First-principles data

intermetallic Fe$_{13}$Co$_{3}$(201) slab [P4/mmm] / r²SCAN / surface energy 2.70 J/m2
CdHAsTeO$_{6}$(001) slab [P2$_{1}$] / r2SCAN+rVV10 / surface energy 0.37 J/m2
GaSeI [Pca2$_{1}$] / r2SCAN+rVV10 / density 4.78 g/cm³ / energy above competing phases -17 meV/atom / cohesive energy 3.04 eV/atom [experimental value: GaSeI (phase not stated): density = 4.23 g/cm³]
platinum tin germanide (PtSnGe) [P2$_{1}$] / r²SCAN / shear modulus 25 GPa / Young's modulus 69 GPa
lead oxide (Pb$_{2}$O$_{3}$) [R3c] / HSE06 / formation energy -0.82 eV/atom [experimental value: Pb2O3 (P21/c): formation enthalpy = -491.7 kJ/mol, or -1.019 eV/atom (298 K)]
manganese germanide (Mn$_{8}$Ge) [Cmcm], (100) face, slab: large / RPBE (remark: relaxed again to an a axis 10% shorter than its try's) / adsorption energy of H by RPBE -0.48 eV
ordered Mg$_{0.25}$Cd$_{0.75}$Te [Pmn2$_{1}$] / r²SCAN / density 5.18 g/cm³ / energy above competing phases 4 meV/atom / cohesive energy 2.44 eV/atom
BaTa36Re10P4 [P4/mmm] / r2SCAN+rVV10 / shear modulus 92 GPa / Young's modulus 237 GPa
Cd2ZnBeTe4 [Pc] / PBEsol / bulk modulus 47 GPa
barium lanthanum silver selenide (Ba$_{2}$LaAg$_{5}$Se$_{6}$) [C2/m] / r2SCAN+rVV10 / bulk modulus 51 GPa
ordered Mg$_{0.5}$Zn$_{1.5}$NbIr(100) slab [I-42d] / r²SCAN / surface energy 1.95 J/m2
Ta7Nb12N20 [P-6m2] / r²SCAN / shear modulus 223 GPa / Young's modulus 549 GPa
Na$_{2}$NiTeO$_{6}$ [R-3] / r2SCAN+rVV10 / volume 11.5 Å³/atom
Ni(HCO3)2 [P21/c] / r2SCAN+U / density 3.00 g/cm³ / energy above competing phases 14 meV/atom
CoNiGeAs [Pmn2$_{1}$] / r2SCAN+rVV10 / shear modulus 78 GPa / Young's modulus 200 GPa
cesium nickel platinum germanide (Cs$_{2}$NiPt$_{3}$Ge$_{4}$) [P1] / r²SCAN / formation energy -0.44 eV/atom
ZnH(OH) [P3m1], (10-11) face / r²SCAN / surface energy 0.31 J/m2
B$_{9}$C$_{2}$N$_{9}$ [R3m] / r2SCAN+rVV10 / formation energy -1.21 eV/atom
intermetallic RaIrAl$_{4}$ [Pmma] / r²SCAN / shear modulus 38 GPa / Young's modulus 95 GPa
actinium tin germanide (AcSnGe) [I4$_{1}$md] / r²SCAN / density 7.79 g/cm³ / energy above competing phases 51 meV/atom / cohesive energy 4.19 eV/atom / states at Fermi level 0.34 per eV per atom
silver scandium tin selenide (AgScSnSe$_{4}$) [Imma] / r²SCAN / density 5.43 g/cm³ / energy above competing phases 11 meV/atom / cohesive energy 3.80 eV/atom / states at Fermi level 0.02 per eV per atom
strontium calcium chromium fluoride (SrCaCrF$_{7}$) [Pnma] / r2SCAN+U / elongation of the equilibrium shape 1.06 / flatness of the equilibrium shape 1.65 / share of the equilibrium shape on its main form of face 44 % / mean surface energy of the equilibrium shape 0.58 J/m² / formation energy of a 5 nm particle -3.711 eV per atom / sphericity of the equilibrium shape 0.88
strontium indium selenide (SrIn$_{2}$Se$_{4}$) [R-3m], (0001) face / r2SCAN+rVV10 / surface energy 0.13 J/m2
yttrium zirconium niobium carbide (Y$_{4}$Zr$_{3}$Nb$_{4}$C$_{8}$) [C2/m] / r²SCAN (remark: the magnetic order is undecided) / magnetic moment 0.09 μB/atom